Calculations on a 2D sheet of epsilon-GaTe (space group P-6m2, no. 187) (2 layers) with r2SCAN+D3(BJ) yield an avg. NN distance rNN of 2.546 Å, a geometric thickness (center to center of the outermost atoms) of 13.48 Å and an average interlayer distance d of 8.534 Å.